Calculated properties

formula; space group; method; volume per atom [Å³ per atom]
Ca₄TeSF₄; Cmmm; PET-MAD-S 1.6 (machine-learned potential); 18.2